DFT results

Formula, Space group, System, Method, Defect formation energy with E_F halfway between the VBM and CBM [eV]
SrAl4O7, C2/c, "N on O's site, site 8f at 0.19 0.45 0.1, in the growth that favours it most", r2SCAN with HSE06 band edges, 1.65
ordered Ga0.5Al0.5N, I-42d, "interstitial H atom (H_i), in the growth that favours it most", r2SCAN with HSE06 band edges, 2.00